Simulation summary

Crystal & Symmetry & System & Method & Remark & Result \\
\hline
tetragonal NbAs & I41md & unsupported 0.52-nm-thick nanosheet with (100) faces, made, 3-layer slab & RPBE on rescaled r2SCAN geometries & not checked against measurements & per-atom excess energy E_exc vs. bulk (0 K) 0.883 eV atom⁻¹; effective surface energy γ_eff at 0 K (excess energy per nominal area) 2.05 J/m^2 \\
amorphous Si2N2O surface terminated with 1.7 NH2, 3.4 OH and 3.4 NH groups per nm² & - & BCl3 adsorbed, surface cell area 1.18 nm² & rev-vdW-DF2//r2SCAN+rVV10 & not checked against measurements; includes a surface proton's move; one patch of a glass that a learned potential made; the slab has a lower form & energy change on adsorption of the intact molecule (negative if bound) -1.46 eV \\
aqueous [Al(C2H6O2)(H2O)5]³⁺ & - & octahedral, singlet, ligand bound by 1 alcohol OH, protonated at alcohol O and coordinated alcohol O; ligand, in any protonation state: ethylene glycol & ωB97M-V/SMD//B3LYP-D4 with no outer waters & - & Wiberg bond order from Al to the ligand's alcohol OH 0.37; lowest Al–H2O bond order (Wiberg) 0.37; maximum aluminum–water bond order (Wiberg) 0.40 \\
gaseous MoOCl(OtBu) & - & name: (tert-butoxo)chlorooxomolybdenum & ωB97X-D3(BJ) & - & zero-point energy 3.552 eV \\
glassy SiO2 & - & one NO molecule, energetically preferred site in one glass model, centered 2.96 Å from the nearest atom of the unperturbed network, closest approach N–O at 2.77 Å & r2SCAN on r2SCAN+rVV10 geometries & not checked against measurements; a learned potential made the glass; the search can miss sites where the gas takes an electron or reacts & solution energy E_sol (gas-phase reference, negative = bound) -0.12 eV \\
one Ru atom on free-standing monolayer h-BN with a single N vacancy & - & - & RPBE on r2SCAN+rVV10 geometries & the same calculation in r2SCAN+rVV10 missed its lab check & binding strength at the deepest site, measured from the isolated atom (positive if bound) 5.56 eV; saddle-point energy for permeation relative to the free atom -1.47 eV; most favourable site energy, adatom on the perfect sheet taken as zero -5.21 eV; energy relative to an adatom on the pristine sheet at the transition state for passing through -1.12 eV \\
a rearranged form of bare β-Ga2O3(010), after replacing 0.7 O per nm² by 2 F each & - & 1.37 nm² cell & r2SCAN+rVV10 & a rebuilt layer, which a real surface needn't reach & no. of broken back bonds (whole cell) 2 \\
the reaction Ru(C6H6)(chd)* → Ru(cyclo[CCHCHCHCHCH])(chd)* + H* on Ru(0001) precovered with 10.1 H per nm² & - & 1.59 nm² cell, chd: 1,3-cyclohexadiene & harmonic transition-state theory on RPBE//rev-vdW-DF2 & the search may have missed a lower arrangement of the layer; may be too fast, as any rise to the separated fragments isn't counted; the reactant is unbound in this method, so this means little & log₁₀ of the forward rate constant k_f (s⁻¹) at 200 °C 9.4; log₁₀ of the forward rate constant k_f (s⁻¹) at 300 °C 10.0; log₁₀ of the forward rate constant k_f (s⁻¹) at 400 °C 10.5 \\
thermal-mode ALD of Mo3Si, step 1 MoCl4, step 2 Si2Cl6, step 3 H2, on the Si-terminated Mo3Si(110) growth surface & - & doses: 10 Pa for 2 s then 100 Pa for 10 s then 100 Pa for 10 s, with 5 s purges & a mean-field microkinetic model on r2SCAN+rVV10//rev-vdW-DF2 (worse than guessing on published processes) & this model missed its lab check; a dose's limit may be the assumed depth at some temperatures & ALD window start temperature (temperature scan 50 to 400 °C) 150 °C; top of the ALD temperature window over a 50 to 400 °C sweep 200 °C \\
hfac ligand loss on Ir(211) (IrO(hfac)* → IrO* + hfac*) & - & hfac: hexafluoroacetylacetonate & RPBE//rev-vdW-DF2 & this method puts whole depositions too far uphill & reaction energy relative to isolated adsorbed species, without coadsorbate interactions -1.07 eV \\
hydroxylated rutile SnO2(110) with 4.7 on-top OH and 4.7 bridging OH per square nanometre & - & reaction (O)2Sn(NMe2)2* + H2O → (O)2Sn(NMe2)(OH)* + HNMe2 (co-reactant's ligand exchange; following O-H* + Sn(NMe2)4 → O-Sn(NMe2)3* + HNMe2 and then O-H* + O-Sn(NMe2)3* → (O)2Sn(NMe2)2* + HNMe2; the grafted Sn is bonded to two O of the surface), 1.29 nm² supercell & RPBE//r2SCAN+rVV10 & not checked against measurements; sensitive to the slab's thickness; the starting fragment isn't quite the equation's & adsorption energy before reaction (negative if bound) -0.22 eV; overall reaction energy, from separated reactants to separated products -0.52 eV; E_rxn at the most stable site found (separated products vs. separated reactants) -0.54 eV; reaction energy ΔE, separated reactants → adsorbed products (before desorption) -0.45 eV; desorption energy E_des (gaseous product) -0.07 eV \\
amorphous InGaZnO4 & - & O atom (bonded to 1 In and 2 Zn at 1.87 to 2.04 Å), defect-free, quenched sample 7 & r2SCAN with semicore states & such values missed their lab check; a learned potential made the glass; the sign means little, as η is near 1 & NQCC C_Q for ¹⁷O -3.14 MHz \\